DFT results

Crystal, Symmetry, Theory, Energy relative to the Ia-3 structure [meV/atom]
corundum-type indium oxide, #167, SevenNet-l3i5+D3(BJ) (machine-learned potential), 18.11
hexagonal yttrium oxide, #164, vdW-DF-cx, 19.54